When hexagonal GeO2 (+0.8% uniaxial strain along [1-100]) is calculated with mBEEF, the energy relative to the unstrained cell is 0.037 meV/atom and the uniaxial stress, positive in tension is -0.230 GPa. We ran HLE17 on WPbBaO6 [P312] and found that its mean electron mass is 0.61 electron masses. We ran PET-OMat-S (machine-learned potential) on AlInScZr [I4/mmm] and found that its volume is 20.9 Å³ per atom. We ran DFT (LDA) on Ti3C2N [I4/mmm] and found that its volume is 9.5 Å³ per atom.